compound	symmetry	system	method	remark	result
Σ13 (431)[-111] symmetric tilt grain boundary in bcc Mo	-	T = 0 K, tension ⊥ GB, fixed transverse cell, 40-site bicrystal, min. width 2.7 Å, GB–GB distance 13 Å, E_cut = 450 eV	GGA-PBEsol	not checked against measurements; usually a few % past an instability	ideal tensile strength (the highest normal stress) 31.1 GPa
copper	#225	ordered Bi-for-Cu substitution (1 per 16 Cu sites), Cu15Bi, no net charge, symmetry Im-3m, stretched along [110], other stresses zero	GGA-PBEsol	not checked against measurements; earlier instabilities weren't tested	ideal tensile strength (first peak of the true stress) 3.64 GPa; engineering tensile strain at the peak stress 6.8 %; change in the ideal tensile strength from the pure host's -35.9 %